Calculated properties

| crystal | symmetry | method | result |
|---|---|---|---|
| Cl4ReTe2 | I-4 | r2SCAN+rVV10 | avg. Bader charge (Re) 0.60 e; avg. Bader charge (Te) 0.71 e; avg. Bader charge (Cl) -0.51 e |
| zirconium trichloride | P63/mcm | r2SCAN+rVV10 | avg. Bader charge (Zr) 2.00 e; avg. Bader charge (Cl) -0.67 e |
| AuSr2Zn2 | C2/m | r²SCAN | avg. Bader charge (Sr) 1.33 e; avg. Bader charge (Au) -1.38 e; avg. Bader charge (Zn) -0.64 e |
| C7H9NO6S | P-1 | r2SCAN+rVV10 | avg. Bader charge (C) 0.27 e; avg. Bader charge (H) 0.37 e; avg. Bader charge (O) -1.34 e; avg. Bader charge (N) -1.20 e; avg. Bader charge (S) 4.05 e |
| BCoNb | P21/m | r²SCAN | avg. Bader charge (Nb) 1.35 e; avg. Bader charge (Co) -0.27 e; avg. Bader charge (B) -1.08 e |
| Cs2MnSnTe4 | Fddd | r2SCAN+rVV10 | avg. Bader charge (Cs) 0.79 e; avg. Bader charge (Mn) 0.93 e; avg. Bader charge (Sn) 0.74 e; avg. Bader charge (Te) -0.81 e |
| Mg2Pd3Y2 | C2/m | r²SCAN | avg. Bader charge (Y) 1.65 e; avg. Bader charge (Mg) 1.15 e; avg. Bader charge (Pd) -1.87 e |
| Al8Ni4Y | I4/mmm | r²SCAN | avg. Bader charge (Y) 1.54 e; avg. Bader charge (Ni) -2.20 e; avg. Bader charge (Al) 0.91 e |
| Mn5Si3 | I4/mcm | r²SCAN | avg. Bader charge (Mn) 0.40 e; avg. Bader charge (Si) -0.66 e |
| Ba8O24Ti7Zr | I4mm | r²SCAN | avg. Bader charge (Ba) 1.58 e; avg. Bader charge (Zr) 2.61 e; avg. Bader charge (Ti) 2.30 e; avg. Bader charge (O) -1.31 e |
| C16H16N6O8 | C2 | r2SCAN+rVV10 | avg. Bader charge (C) 0.32 e; avg. Bader charge (H) 0.27 e; avg. Bader charge (O) -0.73 e; avg. Bader charge (N) -0.61 e |
| Au4CuZn3 | I4/mmm | r²SCAN | avg. Bader charge (Cu) 0.34 e; avg. Bader charge (Au) -0.56 e; avg. Bader charge (Zn) 0.64 e |
| Al6PdZn2 | Immm | r²SCAN | avg. Bader charge (Pd) -3.76 e; avg. Bader charge (Zn) -2.50 e; avg. Bader charge (Al) 1.46 e |
| AgCsF6Pt | P312 | r²SCAN | avg. Bader charge (Cs) 0.96 e; avg. Bader charge (Ag) 0.81 e; avg. Bader charge (Pt) 2.02 e; avg. Bader charge (F) -0.63 e |
| AuPd2Zn3 | P4/mmm | r²SCAN | avg. Bader charge (Pd) -0.48 e; avg. Bader charge (Au) -0.57 e; avg. Bader charge (Zn) 0.51 e |
| AlBi3Sr3 | Cmce | r2SCAN+rVV10 | avg. Bader charge (Sr) 1.41 e; avg. Bader charge (Al) 1.29 e; avg. Bader charge (Bi) -1.83 e |